Computed values

Crystal & System & Method & Remark & ΔV$_m$ (> 0 if the migration barrier rises under compression) [Å3] \\
\hline
quartz-type GeO$_2$ & diffusion of interstitial chromium, path: the lowest for long-range travel along one line, charge +3 & r2SCAN & a rival form or path lies close; not checked against measurements & 2.9 \\